| Compound | Symmetry | Functional | Remark | Result |
|---|---|---|---|---|
| La₄NS₃ | No. 139 | r²SCAN | - | 3p-projected electron count per S site in the occupied bands 4.5; occupied S 3p band center relative to the Fermi level -4.64 eV |
| K₂PdPo₂ | No. 71 | HSE | - | calculated VBM–CBM gap 0.27 eV |
| Mn2CoSi | Pmmm | r2SCAN+SOC | - | spin magnetisation 0.53 T |
| CaMg₆Ag₄ | No. 187 | r²SCAN | - | optical absorption per unit volume of a small spherical particle in water between 400 and 700 nm 21 μm²/μm³; optical absorption per unit volume of a small spherical particle in water between 700 and 1350 nm 1.6 μm²/μm³ |
| Zr₂FeIr | No. 123 | r²SCAN | - | magnetic polarization J 0.16 T; degree of spin polarisation at the Fermi energy 51 % |
| LaPdSb | No. 186 | r2SCAN+rVV10 | - | mean atomic volume 25.1 A^3/atom |
| La4YC10 | Fmmm | r²SCAN | - | T_vis of a 10 nm film 88 %; width of the hyperbolic region 0.04 eV; mean imaginary dielectric constant ε₂ due to interband transitions at wavelengths of 800 to 2500 nm 3.4 |
| Hg₂Ge₂As₃P | No. 5 | HSE | - | calculated fundamental gap including spin–orbit effects 0.00 eV |
| CsKHgCl4 | P21/m | r2SCAN+rVV10 | - | splitting of the top two valence bands 0.00 eV |
| CaPdAs | No. 109 | r²SCAN | - | mean atomic volume 21.4 A^3/atom |
| Sc₄Mg₃Al | No. 166 | r²SCAN | - | avg. Bader charge (Sc) 1.07 e; avg. Bader charge (Mg) -0.37 e; avg. Bader charge (Al) -3.19 e |
| Sc4IrPt2Zn | R-3m | r²SCAN | metallic, and in good metals electrons carry most of the heat | B/G ratio 2.44; longitudinal wave velocity 4.63 km s⁻¹; transverse acoustic velocity 2.38 km s⁻¹; average sound velocity 2.67 km s⁻¹; θ_D 306 K; minimal lattice thermal conductivity (k_min) 0.77 W/(m·K) |
| La4NiBr5 | Immm | r2SCAN+rVV10 | - | degree of spin polarisation at the Fermi energy 12 % |
| Ca₂Ni₂Zn₁₅ | No. 166 | r²SCAN | - | ΔE_f -0.20 eV per atom |
| Sr₅Pt₂Au₂ | No. 64 | r²SCAN | - | resistivity × MFP, worst axis 43.7 ×10⁻¹⁶ Ω m² |
| Y₂ScNiCu₂Al₃ | No. 38 | r²SCAN | - | 3d-projected electron count per Cu site in the occupied bands 9.7; occupied Cu 3d band center relative to the Fermi level -3.45 eV; 3p-projected electron count per Al site in the occupied bands 2.5; occupied Al 3p band center relative to the Fermi level -2.57 eV |